First-principles data

At the rev-vdW-DF2 level, CH2CH* → CH2C* + H* on Si/Ti-terminated Ti5Si3(0001) (remark: this method missed its lab check; the program warned about an electronic state) shows a forward barrier Ea,fwd, referenced to the adsorbed reactant of 0.82 eV. At the r2SCAN ΔSCF level, a Zn atom (neighbours O at 2.03, 2.03, 2.05, 2.06 and 2.11 Å; nearest metal Ga at 2.77 Å; 2.63 Å from the defect) at interstitial H (charge +1; as a hydroxyl; nearest metals Ga at 2.4 Å, Zn at 2.5 Å, Zn at 2.6 Å, Ga at 2.7 Å and Ga at 3.0 Å) in non-crystalline Ga-Zn oxide of metal composition Ga:Zn = 2:1 (remark: not checked against measurements; a learned potential made the glass; includes a lasting rearrangement of the glass; without the cell's charged background, about 0.2 eV higher per unit of positive charge) shows a Zn 2p core-level binding energy shift relative to the Zn average in the defect-free film of -0.29 eV.